{"formula": "Sn2Cu2Pd", "sg": "P-6m2", "case": "substitutional lithium on the palladium site, site fraction 1/6", "xc": "HSE06", "density of states within about 0.4 eV of the Fermi level [states/eV per atom]": 0.265}
{"formula": "AlGa5N6", "sg": "Pm", "xc": "r2SCAN", "lattice constant a [Å]": 5.481, "lattice constant b [Å]": 3.166, "lattice constant c [Å]": 7.754}
{"formula": "Pd3Te3Se", "sg": "Cm", "xc": "r2SCAN+SOC", "remark": "doubtful: it includes the strain energy of another functional's geometry", "energy of mixing from Pd3Te4 and Pd3Se4 in the C2/m structure [meV/atom]": 9.540}
{"formula": "MgSc2GeO6", "sg": "R3", "xc": "PBEsol", "computed widest gap near the Fermi level [eV]": 4.357, "computed gap between filled and empty levels [eV]": 4.357}
{"formula": "Nb5Si4", "sg": "P63/mcm", "xc": "r2SCAN+SOC", "density of states within about 0.4 eV of the Fermi level [states/eV per atom]": 0.498}
{"formula": "CoK2F2Br2", "sg": "C2/m", "xc": "LDA+U", "largest spin moment on one atom [μB]": 2.660}
{"formula": "CeCs2I6", "sg": "Fm-3m", "case": "(111) surface, d_slab = 6.8 Å", "xc": "PBEsol", "computed smallest direct gap [eV]": 0.943}
{"formula": "Tl2HfBr2I4", "sg": "C2/m", "xc": "vdW-DF2", "volume [Å³ per atom]": 41.4}
{"formula": "VHf2S4Se2", "sg": "P-3m1", "case": "neutral vacancy on the vanadium sublattice, vs. pure elements, 36 atoms/cell", "xc": "HSE06+D3(BJ)", "remark": "doubtful: it includes the strain energy of another functional's geometry", "formation energy [eV]": 5.03}
{"formula": "Sc2Se", "sg": "Pnma", "case": "(100) surface, d_slab = 3.6 Å", "xc": "HSE06", "remark": "doubtful", "electron affinity [eV]": 3.24}
{"formula": "Ti2WNbO8", "sg": "Cmm2", "case": "neutral vacancy on the oxygen sublattice (site 4 of 4), supercell of 24 atoms", "xc": "r2SCAN", "density of states within about 0.4 eV of the Fermi level [states/eV per atom]": 0.382}
{"formula": "SnAuBa", "sg": "Imm2", "case": "(100) surface, d_slab = 7.4 Å", "xc": "HSE06", "computed band gap [eV]": 0.00}